DFT results

ordered RbNaCdTe₁.₅Se₀.₅ (#6) by vdW-DF-cx (remark: doubtful: the cell and its end members may not have kept one structure) => energy of mixing from RbNaCdTe2 and RbNaCdSe2 in the P2/m structure 4.350 meV/atom